cubic VC (Fm-3m, No. 225), cleavage fracture on (110) planes, both surfaces V–C terminated, initial interplanar distance 1.47 Å at the cleavage plane; r2SCAN+rVV10 on r2SCAN geometries (remark: not checked against measurements; r2SCAN probably overstates the clean faces' magnetism); σ_max of the rigid traction–separation curve (estimated at the r²SCAN peak position): 55.1 GPa
cubic CdSe (F-43m, No. 216), cleavage fracture on (111) planes, cleavage between adjacent Cd and Se planes spaced 2.65 Å apart; r2SCAN (remark: not checked against measurements); theoretical cohesive strength for rigid-block separation: 10.5 GPa; opening displacement at peak traction: 0.6 Å